Calculated properties

a-InZnO (In:Zn = 1:1), In atom (with a share of the trapped electrons; neighbours O at 2.13, 2.15 and 2.25 Å; nearest metal Zn at 2.82 Å; 5.15 Å from the defect) at an O vacancy holding one H (charge -1; as H on metal; the missing O was bonded to 2 In and 1 Zn; nearest metals In at 1.9 Å, Zn at 2.1 Å, In at 2.2 Å, In at 3.2 Å and Zn at 3.6 Å) / r²SCAN (remark: such values missed their lab check, which had only other elements; a learned potential made the glass; the structure isn't a minimum in HSE06; it may ionize in a larger cell; metals trap two of the electrons, and in HSE06 such forms are almost never as stable as charge +1) / ¹¹⁵In nuclear quadrupole coupling constant (C_Q) 344 MHz / asymmetry parameter η of the electric field gradient tensor 0.81
wurtzite Ga0.75Sc0.25N with Y on 4.17% of the cation sites, stress-free, one quasi-random Ga34Sc12Y2N48 cell, uniform polarization reversal through the layered hexagonal structure / r2SCAN+rVV10 (remark: this method missed its lab check; real films switch at far lower fields) / E_c,int from the path's maximum slope, forward direction 23.5 MV/cm / backward-switching intrinsic E_c, from the steepest gradient of the energy–polarization path 23.4 MV/cm